{"formula": "Cs2PBr5", "sg": "#107", "xc": "r²SCAN+rVV10", "me* in the ab plane [m0]": 0.59, "conduction-band effective mass along c [m0]": 1.1}
{"formula": "CuTc2O8", "sg": "#2", "xc": "r²SCAN+rVV10", "electron effective mass along a direction 2° from [100] [m0]": 4.3, "electron effective mass in a direction tilted 2 degrees from the c axis [m0]": 47}
{"formula": "Ba2NbMoN5", "sg": "Cmc21", "xc": "r2SCAN", "electron m* (∥ a) [m0]": 0.44, "conduction-band effective mass along c [m0]": 6.4, "electron mass parallel to the b-axis [m0]": 15}
{"formula": "RbInBr2", "sg": "#123", "xc": "r²SCAN+rVV10", "me* in the ab plane [m0]": 0.26, "conduction-band effective mass along c [m0]": 1.4}
{"formula": "K3PrPm2O6", "sg": "C2/m", "xc": "r2SCAN", "conduction-band effective mass at 10° from [101] [m0]": 0.70, "effective electron mass m*e (⊥ to that direction) [m0]": 0.71}
{"formula": "ZnCoSi2O6", "sg": "#15", "xc": "r²SCAN+U", "conduction-band effective mass along c [m0]": 21}
{"formula": "KCoInCl6", "sg": "#5", "xc": "r²SCAN+U+rVV10", "electron mass parallel to the b-axis [m0]": 11, "electron m* (∥ a) [m0]": 33}
{"formula": "K2SnS4", "sg": "#12", "xc": "r²SCAN+rVV10", "electron mass parallel to the b-axis [m0]": 0.46, "electron effective mass in a direction tilted 14 degrees from the c axis [m0]": 0.92, "electron effective mass at 14° from the normal to the bc plane [m0]": 3.4}
{"formula": "FeSn2Te2F2", "sg": "#115", "xc": "r2SCAN", "me* in the ab plane [m0]": 0.66, "conduction-band effective mass along c [m0]": 0.89}
{"formula": "KAc2TaO6", "sg": "C2/m", "xc": "r2SCAN", "electron mass parallel to the b-axis [m0]": 0.90, "electron effective mass along a direction 19° from [100] [m0]": 3.0, "me* (19° from c*) [m0]": 9.1}
{"formula": "NiSnBr6", "sg": "#163", "xc": "r²SCAN+U+rVV10", "me* in the ab plane [m0]": 1.6, "conduction-band effective mass along c [m0]": 1.7}
{"formula": "Cs4PbCl6", "sg": "#167", "xc": "r²SCAN+rVV10", "me* in the ab plane [m0]": 1.1, "conduction-band effective mass along c [m0]": 0.91}